According to GGA-PBEsol, In substituting for Mo in MoP (P3m1) (1 in 18) has an energy of substitution of 4.36 eV. According to HSE06 hybrid DFT, the point defect Sn_P in AlRbPH (No. 186) (sublattice concentration 1/18) has an energy of substitution of 2.64 eV.